DFT results

| formula | case | functional | remark | result |
|---|---|---|---|---|
| oxygen vacancy near the Al2O3/GaN(0001) interface | interface 2, GaN (000-1) (N face)/amorphous Al2O3, d = 3.2 Å into the Al2O3, site bonded to 3 Al atoms | HSE | one site in one model | total spin moment in charge state +2 0.00 μB; shortest Al-Al distance across the vacancy in charge state +2 4.22 Å |
| GaN (gallium(III) nitride) | Mo dopant on a Ga site, spin magnetic moments of 0 and 1 μB in charge states +3 and +2, respectively | DD-r²SCAN | such values missed their lab check | reorganisation energy λ for q = +3, starting at the q = +2 equilibrium geometry 0.64 eV; Huang–Rhys factor for lattice relaxation after the charge-state change +2 → +3, evaluated in charge state +3 11; effective phonon energy at charge +3, +3/+2 configuration coordinate 52 meV; reorganisation energy λ for q = +2, starting at the q = +3 equilibrium geometry 0.65 eV; Huang–Rhys factor for lattice relaxation after the charge-state change +3 → +2, evaluated in charge state +2 11; effective phonon energy at charge +2, +3/+2 configuration coordinate 52 meV |
| gas-phase dissociative electron attachment e⁻ + Ta(NtBu)(NH2)2 → Ta(NtBu)(NH2)⁻ + NH2 | - | B2GP-PLYP-D3(BJ)//ωB97X-D3(BJ) | not checked against measurements | Eth (thermochemical, 0 K) 3.79 eV |
| wurtzite GaN containing 33.3 at.% yttrium relative to total cations | (0001)-oriented film at 0% biaxial strain, single Ga32Y16N48 special quasirandom structure | r²SCAN+rVV10 | not checked against measurements | longitudinal sound velocity v33^D 6.54 km s⁻¹ |
| the reaction SiI* + H* → HI* + Si* on Mo(110) | - | rev-vdW-DF2 | not checked against measurements | energy change of the surface reaction, each species adsorbed on its own 1.15 eV |
| amorphous HfO2 surface bearing 6.7 OH groups per nm² | pyridine adsorbed, 1.19 nm² surface unit cell | HSE06-D3(BJ)//r²SCAN+rVV10 | not checked against measurements; one patch of a glass that a learned potential made | E_ads of the molecule (negative = bound) -1.48 eV |
| bare W(110) | HfCl4 adsorbed on a full inhibitor layer of C6H6 (bound by C6H6 → C6H5* + ½ H2; 2.7 per nm²), 1.48 nm² cell | transition-state theory on optB88-vdW//r²SCAN+rVV10 | not checked against measurements; with estimated vibrations | Arrhenius activation energy Ea,des for desorption of the intact molecule, T = 250 °C 0.58 eV; decadic logarithm of the molecular desorption rate constant in s⁻¹ at 150 °C 10.9; decadic logarithm of the molecular desorption rate constant in s⁻¹ at 250 °C 12.2 |
| gas-phase dissociative ionization e⁻ + Ni(CO)2(SMe2) → Ni(CO)2 + Me2S⁺ + 2 e⁻ | - | PBE0-D3(BJ)//ωB97X-D3(BJ) | not checked against measurements | Eth (thermochemical, 0 K) 9.61 eV |